Compound, System, Theory, Remark, "Binding energy of occupied level 19 (counted from the highest, with levels of like energy grouped) [eV]", "Binding energy of occupied level 20 (counted from the highest, with levels of like energy grouped) [eV]", "Binding energy of occupied level 21 (counted from the highest, with levels of like energy grouped) [eV]", "Binding energy of occupied level 22 (counted from the highest, with levels of like energy grouped) [eV]"
gaseous Si(iBu)F2, name: difluoro(isobutyl)silicon, G0W0@ωB97X-D3(BJ)//ωB97X-D3(BJ), not checked against measurements, 19.5, 22.7, 25.8, 37.1